* the aqueous cleavage of the Ga-P bond of Ga(OH)2(H2O)-PH2 (a cluster model of GaP) by HF, no further explicit waters, etchant at 1 mol/L, a path on which the metal first binds the new group: PBE0-D3(BJ)/SMD//B3LYP-D4 (remark: this method missed its lab check; includes the metal's uptake of water; the metal may hold too few waters) relative Gibbs energy of the pre-reactive complex (25 °C, separated reactants as zero) -19.1 kJ/mol, Gibbs energy of activation for TS1 measured from the separated reactants (Ga-F formation and H transfer, 25 °C) 17.1 kJ/mol, Gibbs free energy of the first intermediate (bond intact, new non-water ligand on the metal) relative to the separated reactants at 25 °C -42.5 kJ/mol, Gibbs free energy change from the isolated reactants to the second transition state (involving 2 H transfers) at 25 °C 25.5 kJ/mol, G(INT2) − G(separated reactants) at 25 °C (bond intact, new non-aqua ligand on the metal) -24.4 kJ/mol, Gibbs free energy of TS3 (Ga-P bond cleavage) relative to the separated reactants at 25 °C 8.2 kJ/mol
* aqueous cleavage of the Si-O bond of SiH-O at a corner of the cage Si4O6, whose other corners bear H (a cluster model of hydrogen silsesquioxane) by H3PO4, 3 further explicit waters, etchant at 1 mol/L, associative path: ωB97M-V/SMD//B3LYP-D4 (remark: this method missed its lab check) relative Gibbs energy of the pre-reactive complex (25 °C, separated reactants as zero) 29.9 kJ/mol, Gibbs free energy change for forming the intermediate adduct from the separated reactants at 25 °C 43.1 kJ/mol, Gibbs free energy of TS2 (Si–O bond cleavage with 2 H transfers) relative to the separated reactants at 25 °C 44.5 kJ/mol, free energy of the product complex with respect to the isolated reactants at 25 °C -49.6 kJ/mol
* reaction in which H3PO4 cleaves the B–O bond of the borosilicate glass model fragment B(OH)2-OSi(OH)3 in an aqueous medium, 3 further explicit waters, etchant at 1 mol/L, associative path: ωB97M-V/C-PCM//B3LYP-D4 (remark: this method missed its lab check) relative Gibbs energy of the pre-reactive complex (25 °C, separated reactants as zero) 13.1 kJ/mol, ΔG_TS1 relative to the sum of the isolated reactants (B–O bond making, T = 25 °C) 26.8 kJ/mol, Gibbs free energy change for forming the intermediate adduct from the separated reactants at 25 °C 27.7 kJ/mol, G(TS2) − G(separated reactants) for B–O bond breaking with H transfer at 25 °C 47.0 kJ/mol, free energy of the product complex with respect to the isolated reactants at 25 °C 24.0 kJ/mol
* the aqueous oxidation of the Si-H bond of Si(SiH3)2(OH)-H (a cluster model of silicon) by H2O2, 3 further explicit waters, etchant at 1 mol/L, multistep oxidation: LC-ωPBE-D3(BJ)/SMD//B3LYP-D4 (remark: this method missed its lab check) relative Gibbs energy of the pre-reactive complex (25 °C, separated reactants as zero) 24.2 kJ/mol, free energy of TS1 with respect to the isolated reactants at 25 °C (Si–O formation with 3 H transfers) 87.7 kJ/mol, Gibbs free energy change for forming the intermediate adduct from the separated reactants at 25 °C 34.5 kJ/mol, Gibbs energy of the second transition state relative to the separated reactants (H-O forms, Si-H breaks, O-O breaks and 2 H transfers, 25 °C) 150.3 kJ/mol, free energy of the product complex with respect to the isolated reactants at 25 °C -419.9 kJ/mol
* the aqueous cleavage of the Ge-O bond of GeH2(SiH3)-OH (a cluster model of SiGe) by HF with H3O⁺, 3 further explicit waters, etchant at 1 mol/L, its parts already together, associative path: ωB97M-V/SMD//B3LYP-D4 (remark: this method missed its lab check) relative Gibbs energy of the pre-reactive complex (25 °C, separated reactants as zero) 15.2 kJ/mol, Gibbs free energy change for forming the intermediate adduct from the separated reactants at 25 °C 3.8 kJ/mol, free energy of the product complex with respect to the isolated reactants at 25 °C -1.0 kJ/mol
* aqueous cleavage of the Si-F bond of Si(SiH3)3-F (a cluster model of silicon after a halogen's etch) by water (helped by NH4⁺), 3 further explicit waters, etchant at 1 mol/L, direct path with no adduct: LC-ωPBE-D3(BJ)/SMD//B3LYP-D4 (remark: this method missed its lab check) relative Gibbs energy of the pre-reactive complex (25 °C, separated reactants as zero) 25.6 kJ/mol, transition-state free energy at 25 °C for silicon–oxygen bond formation, silicon–fluorine bond cleavage and 4 hydrogen transfers, referenced to infinitely separated reactants 76.0 kJ/mol, free energy of the product complex with respect to the isolated reactants at 25 °C 33.9 kJ/mol
* hydrolytic Si–N scission by liquid H2O in a SiF3-N(SiH3)2 cluster representing silicon nitride, 3 further explicit waters, in pure water, associative path: ωB97M-V/SMD//B3LYP-D4 (remark: this method missed its lab check) relative Gibbs energy of the pre-reactive complex (25 °C, separated reactants as zero) 25.2 kJ/mol, Gibbs free energy of the first intermediate (adduct) relative to the separated reactants at 25 °C 5.2 kJ/mol, Gibbs free energy of the second transition state (H transfer) relative to the separated reactants at 25 °C 31.1 kJ/mol, ΔG of the second intermediate vs. separated reactants (adduct, 25 °C) -0.6 kJ/mol, Gibbs free energy of TS3 (Si-N bond cleavage) relative to the separated reactants at 25 °C 9.9 kJ/mol, free energy of the product complex with respect to the isolated reactants at 25 °C -22.0 kJ/mol
* cleavage of the Si–N bond by aqueous HF2⁻ in the Si(CH3)2(NH2)-NHSiH3 cluster model of SiCN, 3 further explicit waters, etchant at 1 mol/L, associative path: ωB97M-V/C-PCM//B3LYP-D4 (remark: this method missed its lab check) relative Gibbs energy of the pre-reactive complex (25 °C, separated reactants as zero) 31.8 kJ/mol, ΔG_TS1 relative to the sum of the isolated reactants (Si–F bond making, T = 25 °C) 65.7 kJ/mol, Gibbs free energy of the first intermediate (adduct) relative to the separated reactants at 25 °C 2.1 kJ/mol, ΔG of the second intermediate vs. separated reactants (adduct, 25 °C) 76.6 kJ/mol, free energy of the product complex with respect to the isolated reactants at 25 °C -4.0 kJ/mol